tetragonal MgF2(101) on top of monoclinic ZnSiO3(100); r2SCAN+rVV10; minimum atom–atom distance between film and substrate: 1.95 angstrom
cubic Ir(110) on top of tetragonal SnO2(100); r2SCAN+rVV10; minimum atom–atom distance between film and substrate: 1.95 angstrom; interface dipole: -1.66 eV
hexagonal WN(10-10) on top of hexagonal AlN(10-10); r2SCAN+rVV10; minimum atom–atom distance between film and substrate: 1.81 angstrom; interface dipole: 0.688 eV
Fm-3m Al(100) on Fm-3m KBr(100); r2SCAN+rVV10; minimum atom–atom distance between film and substrate: 3.16 angstrom; interface dipole: 0.720 eV
Fm-3m Ni(100) on I4/mmm SnF4(001); r2SCAN+rVV10; minimum atom–atom distance between film and substrate: 2.03 angstrom; interface dipole: -2.07 eV
P6/mmm AlB2(10-12) on P42/mnm GeO2(110); r2SCAN+rVV10; minimum atom–atom distance between film and substrate: 1.71 angstrom; interface dipole: -1.69 eV
tetragonal In(110) on top of cubic SrN2O6(100); r2SCAN+rVV10; minimum atom–atom distance between film and substrate: 2.80 angstrom; interface dipole: -0.442 eV
cubic Al(100) on top of tetragonal ZrSiO4(110); r2SCAN+rVV10; minimum atom–atom distance between film and substrate: 1.82 angstrom; interface dipole: 0.280 eV
Fm-3m BaO(100) on R-3c LaAlO3(01-12); r2SCAN+rVV10; minimum atom–atom distance between film and substrate: 2.43 angstrom
orthorhombic ZrGe2(010) on top of trigonal ZrS2(0001); r2SCAN+rVV10; minimum atom–atom distance between film and substrate: 2.56 angstrom; interface dipole: -1.69 eV
Fm-3m Au(100) on P-6m2 InSe(0001); r2SCAN+rVV10; minimum atom–atom distance between film and substrate: 2.77 angstrom; interface dipole: 0.611 eV
cubic Al(111) on top of rhombohedral CdCl2(0001); r2SCAN+rVV10; minimum atom–atom distance between film and substrate: 3.51 angstrom; interface dipole: 0.0350 eV